Calculated properties

baddeleyite (zirconia), F-La pair (F_O–La_Zr), charge +1, spin 1/2, on the O site with 3 Zr at a mean 2.09 Å, about C1 symmetry, nucleus: Zr with 7 O at 2.03 to 2.47 Å, 2.06 Å from the atom with the most spin
functional: DD-PBE0 on HSE06 geometries
remark: a lower, rearranged state exists; the isotropic part is numerically unsure by about 3 MHz; the isotropic part lacks core polarization
isotropic component of the ⁹¹Zr hyperfine tensor: 14.0 MHz